First-principles data

According to ωB97M-V/SMD//B3LYP-D4, the second transition state in the aqueous cleavage of the Si-N bond of Si(NHSiH3)F2-NHSiH3 (a cluster model of silicon nitride) by acid hydrolysis with H3O⁺ (3 further explicit waters, etchant at 1 mol/L, associative path; at this point: H transfer) has a Si-N Wiberg bond order (bond to the leaving group) of 0.51, an intrinsic atomic orbital charge on the central Si of 1.91 e and an intrinsic atomic orbital charge on the leaving N of -0.95 e.